DFT results

(001)-oriented ScNiP surface (Pnma), 3.5 Å thick layer; WC; density of states within about 0.2 eV of the Fermi level: 0.729 states/eV per atom
RuIr₄ (I4/m); r²SCAN+rVV10; density of states within about 0.2 eV of the Fermi level: 0.836 states/eV per atom
TaPdZn2 (P4/mmm), (110) surface, 10.1 Å film; WC; density of states within about 0.2 eV of the Fermi level: 0.600 states/eV per atom
(001)-oriented Rh₂In₉ surface (P2₁/c), 14.5 Å thick layer; HSE06; density of states within about 0.2 eV of the Fermi level: 0.283 states/eV per atom
Y3Rh2NiIn3 (P-62m), (10-10) surface, 6.4 Å film; r2SCAN; density of states within about 0.2 eV of the Fermi level: 0.626 states/eV per atom
CaCuSb (P63/mmc); PBEsol; density of states within about 0.2 eV of the Fermi level: 0.164 states/eV per atom
TaW4 (I4/m), (100) surface, 14.2 Å film; HSE06; density of states within about 0.2 eV of the Fermi level: 0.455 states/eV per atom
La2Pd2Ge, (100) film, about 11 Å thick (on the ordered crystal's own axes), with Y for the outermost La; r2SCAN; density of states within about 0.2 eV of the Fermi level: 0.578 states/eV per atom
Pt6Ge3Si (Amm2); r2SCAN; density of states within about 0.2 eV of the Fermi level: 0.386 states/eV per atom
Ti2VPd8 (C2/m), (001) surface, 11.9 Å film; PBEsol; density of states within about 0.2 eV of the Fermi level: 0.749 states/eV per atom
(112̄0)-oriented Zr₂TaC₂N surface (P3m1), 4.8 Å thick layer; r²SCAN+SOC; density of states within about 0.2 eV of the Fermi level: 0.363 states/eV per atom
Ca₃InGa (Cmcm); vdW-DF-cx; density of states within about 0.2 eV of the Fermi level: 0.516 states/eV per atom
BaIrGe (P4/nmm); r²SCAN+SOC; density of states within about 0.2 eV of the Fermi level: 0.626 states/eV per atom
In2PSb (P21/m), (010) surface, 11.0 Å film; PBEsol; density of states within about 0.2 eV of the Fermi level: 0.407 states/eV per atom
(0001)-oriented Cu₃In surface (P6₃/mmc), 6.4 Å thick layer; HSE06; density of states within about 0.2 eV of the Fermi level: 0.309 states/eV per atom
SrSb2 (P21/m), (010) surface, 10.8 Å film; r2SCAN; density of states within about 0.2 eV of the Fermi level: 0.679 states/eV per atom
Fe₂Pd₃Ni, (100)-oriented film, ~12 Å thick ({112} of the parent tetragonal lattice), outermost Fe replaced by Mn; PBEsol; density of states within about 0.2 eV of the Fermi level: 0.799 states/eV per atom; spin polarisation near the Fermi level: -54.89 %; largest spin moment on one atom: 4.012 μB
Ca₂Ni₂Ga₃ (C2/m); PBEsol; density of states within about 0.2 eV of the Fermi level: 0.420 states/eV per atom
Mg3Sc4Rh (P4/mmm), (110) surface, 11.5 Å film; HSE06; density of states within about 0.2 eV of the Fermi level: 0.510 states/eV per atom; largest spin moment on one atom: 0.476 μB
(101)-oriented Ba₅Ca surface (P4/mmm), 13.7 Å thick layer; HSE06; density of states within about 0.2 eV of the Fermi level: 1.241 states/eV per atom
(101)-oriented RuPt₅ surface (P4/mmm), 8.0 Å thick layer; r²SCAN+SOC; density of states within about 0.2 eV of the Fermi level: 1.401 states/eV per atom
(112̄0)-oriented TiMoC surface (R3m), 7.5 Å thick layer; HISS (remark: doubtful: the cells may differ in a second way, such as a distortion that only some of them made, so their differences needn't come from the stated change); density of states within about 0.2 eV of the Fermi level: 0.396 states/eV per atom
SrAu₅Zn (I4̄m2); PBEsol; density of states within about 0.2 eV of the Fermi level: 0.400 states/eV per atom; shear modulus (Hill average): 30.23 GPa; Young's modulus (Hill average): 83.64 GPa; elastic constant C11: 153.6 GPa; elastic constant C12: 119.7 GPa; elastic constant C13: 78.72 GPa
ZrAu2, (110) film, about 10 Å thick; vdW-DF-cx; density of states within about 0.2 eV of the Fermi level: 0.494 states/eV per atom